Task: estimate the PBEsol result for the tetragonal (P42/nmc) phase of ZrO2 doped with Yb on 6.25% of cation sites, with 1.56% of the O sites vacant for charge compensation (zero pressure, one Zr30Yb2O63 SQS) (remark: not checked against measurements; 4f levels left out).
Answer: theoretical VBM–CBM gap (counting any defect levels) 3.93 eV